With r²SCAN, we obtain for Zr3Co2Zn (space group #123) a net magnetic moment μ of 0.00 Bohr magnetons per atom. Calculations on Mn2ZnN (space group #63) with r²SCAN yield a max. atomic moment of 3.16 μ_B, a μ_0M_s of 0.00 T, a magnitude of the spin polarisation of the Fermi-level density of states of 0.00 % and a ferromagnetic stabilization energy relative to the lowest competing magnetic order of -218 meV per magnetic atom.